Simulation summary

V4Rh4Co (I4/mmm)
functional: r2SCAN
density of states within about 0.2 eV of the Fermi energy: 0.954 states/eV per atom

(001)-oriented In3AsS2 surface (Immm), film 11.9 angstroms in thickness
functional: HSE06
remark: doubtful
WF: 4.52 eV

MgLa2Al (Fm-3m), (110) surface, 8.1 Å film
functional: PBEsol
WF: 3.33 eV

CsRbCdHgSb2 (P3m1), neutral Rb vacancy, 24-atom cell
functional: vdW-DF-cx
remark: doubtful
net spin magnetisation per cell: 0.280 μB
highest spin magnetic moment among all atomic sites: 0.046 μB

Y3Sc3RhSi2 (P-62m)
functional: r²SCAN+rVV10
calculated bandgap: 0.00 eV

La3YSb4 (Cmmm), neutral O interstitial (O_i), supercell size: 32 atoms, reference: pure elements
functional: r2SCAN
defect formation energy: -2.61 eV

(11-20)-oriented Zr2C surface (R-3m), film 8.3 angstroms in thickness
functional: PBEsol
calculated bandgap: 0.00 eV

CaYAuGe (F-43m), Al substituting for Ge (AlGe), site fraction 1/8
functional: HISS
density of states within about 0.4 eV of the Fermi energy: 0.230 states/eV per atom

(110)-oriented MnRh2Ga surface (Fm-3m), film 6.3 angstroms in thickness
functional: HISS
density of states within about 0.2 eV of the Fermi energy: 0.264 states/eV per atom
highest spin magnetic moment among all atomic sites: 4.465 μB

Al3P2As (P21), Sn substituting for P (SnP) (site 2 of 2), site fraction 1/16
functional: HSE06
calculated maximum bandgap in the neighbourhood of the Fermi energy: 1.593 eV
calculated energy gap between occupied and unoccupied states: 0.000 eV

MgVO3 (Cmcm), Ge substituting for Mg (Ge_Mg), site fraction 1/8
functional: PBEsol
substitution energy: 4.18 eV

BaSr2Zn (P4mm), neutral missing Zn atom (VZn), supercell size: 32 atoms
functional: optB88-vdW
density of states within about 0.4 eV of the Fermi energy: 1.067 states/eV per atom

AuNiSb (F-43m), Ag substituting for Au (AgAu), site fraction 1/8
functional: PET-OMat-S (machine-learned potential)
substitution energy: 0.17 eV

Zr2N2AtI (C2/c)
functional: DD-r²SCANH
calculated bandgap: 2.23 eV

(11-20)-oriented RhPtCu2 surface (R3m), film 8.0 angstroms in thickness
functional: r2SCAN
mean nearest-neighbor separation: 2.534 Å
slab thickness between the outermost nuclei: 6.673 Å
minimum nearest-neighbour distance: 2.489 Å

RuPt2 (I4/mmm), neutral missing Ru atom (VRu), 27-atom simulation cell, Ru-rich chemical potentials
functional: r2SCAN
defect formation energy: 0.56 eV

AgInTiS3, (010) film, ~8 Å thick, indexed on the ordered crystal's axes, outermost In replaced by Hg
functional: HSE06
remark: doubtful: this k-mesh is coarse for a metal
WF: 5.07 eV

(010)-oriented CsNa2H2F surface (Immm), film 11.5 angstroms in thickness
functional: PBEsol
γ_surf: 0.22 J/m²

CdZrF6 (Fm-3m), (001) surface, 4.2 Å film
functional: HSEsol
calculated bandgap: 6.56 eV

Na2Fe2OSe2 (I4/mmm), (100) surface, 8.0 Å film
functional: HSE12s
magnetization M: 1.14 μB per atom

(100)-oriented Cd4ZnSTe4 surface (Imm2), film 6.7 angstroms in thickness
functional: vdW-DF3-opt1
remark: doubtful: the cells may differ in a second way, such as a distortion that only some of them made, so their differences needn't come from the stated change
ionization energy: 5.29 eV

TaWS3Se (P1)
functional: r²SCAN+D3(BJ)
density of states within about 0.4 eV of the Fermi energy: 0.412 states/eV per atom

MgCdHg3Te5 (Cm)
functional: r2SCAN
lattice constant a: 8.030 Å
b lattice parameter: 4.637 Å
lattice constant c: 19.04 Å

ilmenite-type NiTiO3, Ir substituting for Ti (IrTi), site fraction 1/8
functional: r2SCAN
remark: not the ground state
net spin magnetisation per cell: 15 μB
highest spin magnetic moment among all atomic sites: 1.629 μB

ordered InSe0.625S0.375 (Cm)
functional: r²SCAN+D3(BJ)
hole effective mass (harmonic mean over directions): 0.264 m₀
enthalpy of mixing ΔH_mix from the R-3m end members InS and InSe: 3.078 meV per atom

MgZn5SSe5 (Pm), neutral missing Se atom (VSe) (site 2 of 5), supercell size: 24 atoms
functional: HSE06
calculated maximum bandgap in the neighbourhood of the Fermi energy: 2.053 eV
calculated energy gap between occupied and unoccupied states: 2.053 eV

SrBiO3, (11-20) film, ~12 Å thick, indexed on the ordered crystal's axes
functional: r2SCAN
electron affinity: 3.83 eV

(100)-oriented ZrSi2-type HfGe2 surface, film 3.8 angstroms in thickness
functional: HSE06
calculated bandgap: 0.00 eV
lab value: bulk HfGe2 (Cmcm): band gap = 0 eV (a metal, no gap)

PdIn2 (Fddd), (010) surface, 9.8 Å film
functional: PBEsol
γ_surf: 0.89 J/m²

CrV2S4 (P-1), I substituting for S (I_S) (5-fold site), site fraction 1/16
functional: MACE-MPA-0 (machine-learned potential)
substitution energy: 1.92 eV

ordered In0.5Al0.5O (R-3m), Ti substituting for Al (TiAl), site fraction 1/7
functional: revTPSS
remark: doubtful: it includes the strain energy of another functional's geometry
substitution energy: 0.31 eV

ordered Cd0.5Zn0.5O (Cm), neutral missing O atom (VO) (site 7 of 8), supercell size: 32 atoms, reference: pure elements
functional: r2SCAN
defect formation energy: 2.53 eV